Calculated properties

Al<sub>8</sub>SbAs<sub>7</sub> (space group F-43m, cubic), Mn interstitial, chemically ordered alloy / DFT-r2SCAN / nearest-neighbor Mn-As distance (charge state +2): 2.52 angstrom / nearest-neighbor Mn-As distance (charge state +1): 2.49 angstrom / nearest-neighbor Mn-As distance (charge state 0): 2.50 angstrom
amorphous multicomponent oxide with In, Ga and Zn cations in a mole ratio of 2:1:2, O atom (neighbours Zn at 1.97 Å (which has 4 O), In at 2.04 Å (6 O), In at 2.09 Å (5 O)), defect-free, melt-quenched sample 6 / DFT-r2SCAN (remark: not checked against measurements; a learned potential made the glass) / ΔE<sub>B</sub>(O 1s, initial state) with respect to the pristine-film O average: -0.74 eV
clean (100) surface of germanium with p(2×2) ordering of buckled dimers, N atom (in C2H6N; bonded to 2 C, and to Ge of the surface) of reacted Sn(NMe2)4 (split into C6H18N3Sn (on Ge) and C2H6N (on Ge)), adsorbed at a surface density of 0.78 × 10¹⁴ per cm² / r2SCAN ΔSCF on r2SCAN+rVV10 geometries (remark: not checked against measurements; other products may be lower) / ΔBE(N 1s) relative to N bound to 2 C and Sn in TDMASn vapor: -0.73 eV / initial-state N 1s binding-energy shift vs. N bound to 2 C and Sn in gas-phase TDMASn: 1.00 eV / ΔE<sub>FS</sub>(N 1s) relative to N bonded to 2 C and Sn in gaseous Sn(NMe2)4: -1.73 eV
bond scission in Ni(CO)<sub>4</sub>* to give Ni(CO)<sub>3</sub>* and CO* on Si-terminated NiSi<sub>2</sub>(111) with a pre-existing Ni adlayer of 15.6 atoms per nm², surface cell area 1.15 nm² / harmonic transition-state theory on r2SCAN+rVV10//rev-vdW-DF2 (remark: the same calculation in rev-vdW-DF2 missed its lab check on clean surfaces' barriers; an adsorbed state may be short-lived; it may split as it lands; the saddle is mainly another motion than the bond's breaking) / log10 k<sub>fwd</sub> (s⁻¹) at 200 °C: 11.5 / log10 k<sub>fwd</sub> (s⁻¹) at 300 °C: 11.6 / log10 k<sub>fwd</sub> (s⁻¹) at 400 °C: 11.8
monoclinic HfO2 (space group P21/c), Tc on Hf's site, charge -2, spin 1/2, about C1 symmetry, nucleus: Tc with 6 O at 2.07 to 2.33 Å, part of the defect and with the most spin / DFT-HSE06 (remark: not checked against measurements; the sign means little, as η is near 1) / quadrupole coupling constant C<sub>Q</sub> of ⁹⁹Tc: 24.9 MHz / asymmetry parameter η: 0.95
alpha-cristobalite SiO<sub>2</sub> (101) surface carrying 4.9 × 10¹⁴ single silanols/cm², band of the C-H stretch of CH2 bonded to C and N (the 2nd highest in wavenumber of 3 such; one mode per cell) at the reacting site after the step O-H* + SiMe3(NC4H8) → O-SiMe2(NC4H8)* + CH4, cell area 1.6 nm² / DFT-PBEsol (remark: not checked against measurements; the product may have lower forms; rough, from few k-points) / total in-plane IR intensity per cell (both components added): 13 km/mol
amorphous In-Zn oxide (In:Zn = 2:1), O atom (neighbours Zn at 1.93 Å (which has 4 O), Zn at 2.07 Å (3 O), In at 2.16 Å (6 O), In at 2.41 Å (6 O); 3.54 Å from the defect) at an O vacancy (charge 0; the missing O was bonded to 1 In and 2 Zn; nearest metals Zn at 1.7 Å, In at 1.8 Å, Zn at 2.4 Å, In at 3.5 Å and In at 3.5 Å) / DFT-r2SCAN (remark: such values missed their lab check; a learned potential made the glass; includes a lasting rearrangement of the glass) / NQCC C_Q for ¹⁷O: -1.53 MHz / electric field gradient asymmetry parameter: 0.07
zinc selenide, N incorporated on the Se sublattice, charge state -1, free-carrier scattering neglected, defect concentration 1 × 10²⁰ cm⁻³ / PBEsol (partly with r2SCAN force constants) + T-matrix and Boltzmann transport (remark: the same calculation in r2SCAN missed its lab check on dopants that give free carriers; the defect's scattering is probably a little low) / relative lowering of the 300 K lattice thermal conductivity: 18 % / increase in thermal resistivity at 300 K: 12 m K/kW
aqueous conversion of [Ni(C2H3O2)3(H2O)3]⁻ (octahedral, triplet, ligand bound by 3 carboxyl O) to [Ni(C2H3O2)3(H2O)2]⁻ (octahedral, triplet, ligand bound by 4 carboxyl O), balanced by liquid water; ligand, in any protonation state: acetate / LC-ωPBE-D3(BJ)/SMD//B3LYP-D4 with no outer waters (remark: not checked against measurements) / ΔG⦵ at 25 °C: -5.3 kJ/mol
a-In-Ga-O (cation ratio In:Ga = 1:1), O atom (bonded to 2 In and 2 Ga; 2.35 Å from the defect) at an O vacancy (charge 0; the missing O was bonded to 3 In and 1 Ga; nearest metals Ga at 1.5 Å, In at 2.0 Å, In at 2.4 Å, In at 2.5 Å and Ga at 3.5 Å) / DFT-r2SCAN (remark: not checked against measurements; a learned potential made the glass; with the core hole its sign may differ) / ΔE<sub>B</sub>(O 1s, initial state) with respect to the pristine-film O average: -0.24 eV / O 1s binding energy shift without final-state effects, relative to the same atom in the absence of the defect: 0.16 eV
gaseous tfac, name: the neutral radical of the trifluoroacetylacetonato ligand / binary-encounter-Bethe (BEB) theory on G0W0 levels//ωB97X-D3(BJ) (remark: not checked against measurements) / ⟨σ<sub>ion</sub> v⟩ for Maxwellian electrons at kT_e = 2 eV: 1.3e-16 m³/s / ⟨σ<sub>ion</sub> v⟩ for Maxwellian electrons at kT_e = 3 eV: 1.4e-15 m³/s / ⟨σ<sub>ion</sub> v⟩ for Maxwellian electrons at kT_e = 5 eV: 1.2e-14 m³/s / ⟨σ<sub>ion</sub> v⟩ for Maxwellian electrons at kT_e = 10 eV: 7.9e-14 m³/s
C_i defect near the interface of nitrided SiO<sub>2</sub> on the (11-20) face of 4H-SiC, 0.9 Å into the 4H-SiC from interface 2, bonded to 1 O at charge +2, bonded to 1 N + 3 Si at charge -2, Fermi level at the VBM of 4H-SiC, against graphite / DFT-r2SCAN (remark: one site in one model; includes a wider rearrangement of the stack; not checked against measurements) / E^f (q = -2): 10.02 eV
MgZn<sub>3</sub>Se<sub>4</sub> (space group P-43m, cubic), Cr interstitial, chemically ordered alloy / DFT-HSE06 / nearest-neighbor Cr-Se distance (charge state +2): 2.66 angstrom / nearest-neighbor Cr-Se distance (charge state +1): 2.51 angstrom
additional He atom in a-Ti<sub>42</sub>Si<sub>8</sub>N<sub>50</sub>, results from individual cells averaged / DFT-r2SCAN (remark: not checked against measurements; a cell of the glass isn't fully settled; the settled glass's own saddles weren't calculated, which makes the barrier unsure; a most stable site has a host atom moved to another place, and a lower one may have been missed; a learned potential made the glass) / ZPE correction to E<sub>D</sub>: 0.03 eV
cubic yttrium oxide, Al incorporated on the Y sublattice adjacent to the H interstitial, charge +2, spin 1/2, on the Y site with 6 O at a mean 2.28 Å, about C1 symmetry, nucleus: Y with 6 O at 2.19 to 2.41 Å, 2.32 Å from the atom with the most spin / DD-PBE0 on HSE06 geometries / Voronoi atomic spin population ρ: -0.005 electrons
gas-phase dissociative ionization e⁻ + AsH(NEtMe)2 → As(NEtMe)2 + H⁺ + 2 e⁻ / CCSD(T)//ωB97X-D3(BJ) (remark: not checked against measurements) / thermochemical reaction threshold ΔE(0 K): 16.51 eV
diamond cubic Si (space group Fd-3m), Pt on Si's site next to Sn on Si's site, charge 0, atom: Si with 3 Si at 2.32 to 2.36 Å and 1 Pt at 2.33 Å, 2.3 Å from the defect / HSE06 ΔSCF on r2SCAN geometries (remark: such values missed their lab check; the ground state's spin is unsure; one k-point can split like atoms by about 0.3 eV; the frozen core may make Si's shifts 10 to 20% too large) / Si 2p core-level shift relative to the perfect crystal: -0.65 eV
B–O scission in [B(OH)<sub>3</sub>–OSiH<sub>3</sub>]⁻ by HF in aqueous solution (BSG cluster model), 3 extra explicit H2O, [etchant] = 1 M, dissociative mechanism / PBE0-D3(BJ)/SMD//B3LYP-D4 (remark: this method missed its lab check) / Gibbs free energy of the reactant complex relative to the separated reactants at 25 °C: -0.8 kJ/mol / free energy of TS1 with respect to the isolated reactants, B-O rupture, 25 °C: 18.9 kJ/mol / free energy of the bond-cleaved intermediate (no replacement group bound) with respect to the isolated reactants at 25 °C: -29.8 kJ/mol / G<sub>rel</sub>(TS2) at 25 °C (B–F bond making, isolated reactants = 0): 10.7 kJ/mol / G(product complex) − G(separated reactants) at 25 °C: -11.5 kJ/mol
Sn_Rh at the Σ3 (111)[1-10] STGB in CsCl-type RhAl, solute coverage of one atom per 0.61 nm² / RPBE (remark: not checked against measurements; the fracture surfaces are metastable) / Rice-Wang strengthening energy per solute atom (positive = strengthening, negative = embrittling), solute in its most stable site on either fracture surface: -2.56 eV
HZO (space group P2<sub>1</sub>, monoclinic), Br incorporated on the O sublattice, ordered alloy, 2a site coordinated by 2 Zr, 1 Hf and 1 O at an average distance of 2.21 Å, under the growth conditions most favorable for this defect, Δμ_Br = -1.94 eV and Δμ_O = -5.3 eV relative to the elemental phases / r2SCAN with HSE06 band edges (remark: not converged with the cell's size; not checked against measurements) / formation energy at the VBM for charge state +1: -0.26 eV / formation energy (E<sub>F</sub> = E<sub>g</sub>/2): 2.60 eV
the second intermediate in the aqueous cleavage of the Al-P bond of AlCl2(H2O)-PH2 (a cluster model of AlP) by H3PO4, 3 further explicit waters, etchant at 1 mol/L, a path on which the metal first binds the new group; at this point: with the bond whole and a new group other than water on the metal / B3LYP-D4/C-PCM / distance between the central Al and the leaving P: 2.540 angstrom
alpha-alumina, Ca incorporated on the Al sublattice adjacent to Zn incorporated on the Al sublattice, charge -1, spin 1/2, about C1 symmetry, nucleus: Ca with 6 O at 2.08 to 2.34 Å, part of the defect, 4.11 Å from the atom with the most spin / DFT-HSE06 (remark: the isotropic part lacks core polarization) / ⁴³Ca Fermi-contact hyperfine constant: -11.1 MHz / anisotropic ⁴³Ca hyperfine constant b (A∥ = a + 2b): -3.43 MHz
a-Ga-Zn-O (cation ratio Ga:Zn = 5:1), O atom (bonded to 3 Ga at 1.80 to 1.95 Å), defect-free, melt-quenched sample 7 / LAK on r2SCAN geometries (remark: such values missed their lab check; a learned potential made the glass) / NQCC C_Q for ¹⁷O: 4.78 MHz
gallium arsenide (space group F-43m, cubic), ordered alloy formed by replacing 1 out of every 8 As atoms with Bi, electrically neutral F-43m cell of Ga<sub>8</sub>As<sub>7</sub>Bi, shear loading along [11-2] on (111), fully relaxed apart from the imposed shear / DFT-r2SCAN / relative volume change at 21% shear strain: -0.7 % / relative volume change at 24.5% shear strain: -1.2 % / relative volume change at 28% shear strain: -1.7 % / relative volume change at 31.5% shear strain: -2.5 % / relative volume change at 35% shear strain: -3.2 % / relative volume change at 38.5% shear strain: -4.1 %